Calculated properties

According to HSE, the $\mathrm{Ba_{Hf}}$–$\mathrm{S_{O}}$ center in m-HfO$_2$ (in its lowest form at each charge) (remark: not checked against measurements) has a lowest eigenvalue of the elastic dipole tensor in charge state 0 (positive for lattice expansion) of 15.6 eV, a second-largest principal component of the elastic dipole tensor for charge state 0 (positive if the defect expands the lattice) of 31.5 eV and a highest principal component of the elastic dipole tensor, P$_{max}$ (charge state 0, positive for expansion of the host) of 41.3 eV. At the ωB97M-V/SMD//B3LYP-D4 level, TS2 for the aqueous HO$_2$⁻ oxidation of the Si-Sn bond in the SiH$_2$(OH)-SnH$_3$ cluster model of SiGeSn (3 further explicit waters, etchant at 1 mol/L, multistep oxidation; at this point: Sn-O forms, Si-Sn breaks, O-O breaks and H transfer) shows a Si(central)–Sn(leaving) Wiberg index of 0.67, an IAO charge on the central Si atom of 1.02 e and an IAO atomic charge on the departing Sn atom of 0.32 e. According to PBEsol ΔSCF on r2SCAN geometries, an added O atom (bonded to 6 Ti at 2.15 to 2.27 Å; 4.2 Å into the electrode from the electrode's outer plane) at O on N's site (4.2 Å into the electrode from the electrode's outer plane) in a stack of amorphous SiO$_2$ layer between (001)-oriented TiN electrodes with an additional 1.7 oxygen atoms per square nanometre (remark: atoms' shifts narrowly missed their lab check; one small model of the interface; the shift's zero is unsure by a few tenths of an eV; includes this model's interface dipole) has an O 1s core-level shift relative to the mean binding energy 3 to 5.5 Å from the metal in defect-free amorphous SiO$_2$ of -1.03 eV, an initial-state binding-energy shift ΔE$_{init}$ of O 1s w.r.t. the site average in pristine a-SiO$_2$ at a distance of 3 to 5.5 Å from the metal of 1.16 eV and a core-hole screening contribution to the O 1s binding energy shift, referenced to the average over sites 3–5.5 Å from the metal in defect-free a-SiO$_2$ of -2.19 eV. At the r2SCAN ΔSCF on r2SCAN+rVV10 geometries level, a surface Ni atom (bonded to H and 4 Si, and to C and B of the adsorbate; 0.2 Å above the adsorbate-free surface's top heavy atom) beside intact adsorbed BMe3 on clean NiSi(010) surface (indexed in Pnma with b as the shortest axis) (coverage 0.89 per nm²) (remark: its lab check passed, but had no case like this; the thin slab distorts; the surface is metastable, as it has a lower form) shows a Ni 2p3/2 binding energy shift relative to the substrate peak of -0.59 eV, a Ni 2p3/2 initial-state shift vs. the substrate line of -0.56 eV and a final-state component of the Ni 2p3/2 CLS (referenced to the substrate line) of -0.03 eV. At the DD-PBE0 level, F on O's site in amorphous In-Zn oxide (In:Zn = 1:2) (at an O site originally bonded to Zn at 1.96 Å, Zn at 2.03 Å, In at 2.06 Å, In at 2.46 Å) (remark: a learned potential made the glass; not checked against measurements; one site in one model; one of its charges may have a lower form) shows a (+/-) charge transition level below the CBM of -0.62 eV. According to ωB97X-D3(BJ), the gas-phase abstraction Si(CH3)3(N(CH3)2) + O → Si(CH2)(CH3)2(N(CH3)2) + OH has an entropy of reaction at 298 K and 1 bar of 30.2 J/(mol K) and a reaction zero-point energy change ΔE$_{ZPE}$ of -13.6 kJ/mol. According to rev-vdW-DF2, the bond scission of adsorbed (CH3)2NNH2 that gives CH3N(CH2)NH2* and H* on nickel (111) (remark: not checked against measurements) has a reaction energy E$_{rxn}$, non-interacting separate adsorbates of -0.10 eV. At the HSE level, the $\mathrm{B_{Al}}$–$\mathrm{Li_{Al}}$ center in 2H-AlN (charge 0, spin 1, about C1 symmetry, nucleus: Al with 4 N at 1.87 to 1.91 Å, 4.73 Å from the atom with the most spin) shows a quadrupole coupling constant C$_Q$(²⁷Al) of 5.14 MHz, a quadrupolar asymmetry parameter η$_Q$ of 0.46, a net unpaired spin inside the atomic Voronoi polyhedron of -0.003 electrons, a site-projected net spin of s character (PAW sphere) of -0.003 electrons, a site-projected net spin of p character (PAW sphere) of -0.005 electrons and a d contribution to the site's PAW-sphere spin magnetisation of 0.003 electrons. At the HSE06 on r2SCAN geometries level, an O atom (neighbours In at 2.04 Å (which has 4 O), In at 2.10 Å (5 O), In at 2.10 Å (6 O); 2.86 Å from the defect) at an O vacancy holding one H (charge +1; as H on metal; the missing O was bonded to 4 In; nearest metals In at 2.0 Å, In at 2.3 Å, In at 2.4 Å, In at 2.8 Å and In at 4.0 Å) in amorphous In2O3 (remark: such values missed their lab check; a learned potential made the glass; the sign means little, as η is near 1) shows a ¹⁷O quadrupolar coupling constant C_Q of -4.83 MHz and a η$_Q$ of 0.96. According to ωB97M-V/SMD//B3LYP-D4, the oxidation of the Ge–Si bond in SiGe (modeled as a GeH(SiH$_3$)$_2$-SiH$_3$ cluster) by H$_2$O$_2$ together with F⁻ in aqueous solution (3 further explicit waters, etchant at 1 mol/L, its parts already together, multistep oxidation) (remark: this method missed its lab check) has an electronic energy of the pre-reaction complex with respect to the separated reactants of -23.2 kJ/mol, a TS1 electronic energy relative to the free reactants (Si-F bond forms) of -9.6 kJ/mol, a ΔE$_{elec}$(IM), bond not yet cleaved, referenced to separated reactants of -13.2 kJ/mol, an electronic energy of the second transition state relative to the separated reactants (Ge-O forms, Si-O forms, Ge-Si breaks, O-O breaks and H transfer) of 47.0 kJ/mol and a ΔE$_{elec}$ of the product complex vs. separated reactants of -436.8 kJ/mol. According to optB88-vdW//rev-vdW-DF2, the reaction Al(Cp)* → Al* + (Cp)* on Al/Ru-terminated RuAl(110) (remark: this method puts whole depositions too far uphill; an adsorbate's ring lies on the surface, and has nearly left its metal) has a reaction energy E$_{rxn}$, non-interacting separate adsorbates of -0.33 eV. At the RPBE//rev-vdW-DF2 level, adsorbed NH$_2$NH on Rh(111) bearing 1.3 preadsorbed 1,1,1,5,5,5-hexafluoroacetylacetonate (hfac) groups per nm² (1.57 nm² cell, hfac: hexafluoroacetylacetonate) (remark: the same calculation in rev-vdW-DF2 missed its lab check on clean surfaces; the clean surface's cell may differ in width) shows a change in adsorption energy relative to the clean surface (positive = weaker binding) of -0.35 eV. According to ωB97M-V//ωB97X-D3(BJ), the product complex of the gas-phase protolysis MnCp2 + HCOOH → Mn(HCOO)Cp + CpH (sextet) (remark: not checked against measurements; a ground state's spin is unsure) has an enthalpy at 298 K with respect to the infinitely separated reactants of -75.5 kJ/mol. According to HSE, Mn on Ge's site in diamond-cubic Ge in Fd-3m (at the measured lattice, charge -1, spin 2, about Cs symmetry, nucleus: Ge with 3 Ge at 2.43 to 2.45 Å and 1 Mn at 2.50 Å, 2.5 Å from the atom with the most spin) (remark: the isotropic part lacks core polarization) has an isotropic component of the germanium-73 hyperfine tensor of 13.0 MHz and a ⁷³Ge anisotropic hf coupling A$_{aniso}$ (A∥ = A$_{iso}$ + 2A_aniso) of 2.99 MHz. According to r²SCAN, diffusion of the pair of substitutional Ti and a vacancy on Al sites along the Σ11 (113)[1-10] symmetric tilt grain boundary in L12 Al3Sc (remark: not checked against measurements; not relaxed in its magnetic state; a lower path may exist) has a ΔE$_m$ ([1$\bar{1}$0]) of 0.98 eV, a ΔE$_m$ ([33$\bar{2}$]) of 1.48 eV, a lowest-direction migration energy relative to bulk of -0.18 eV and a migration barrier in the easiest direction minus the bulk's, plus the segregation energy of -0.40 eV. According to PBEsol ΔSCF on r2SCAN+rVV10 geometries, a Si atom (in H8NSi3; bonded to 2 H and N, and to F of the surface) of reacted trisilylamine (split into FH8NSi3 (with F from the slab, with no bond to the surface) and H (on Si)) on Si(100)-(2×1), with one F on each dimer atom (coverage 0.85 per nm²) (remark: not checked against measurements; other products may be lower) has a Si 2p3/2 core-level shift with respect to gaseous SiH$_3$(NSi$_2$H$_6$) (its Si bound to 3 H and N) of 0.42 eV.